Computed values

Sr2PdO3 (space group Immm), +0.75% biaxial strain in the (100) plane
functional: MACE-MPA-0 (machine-learned potential)
lowest zone-center optical phonon frequency (negative if imaginary): -67.74 cm-1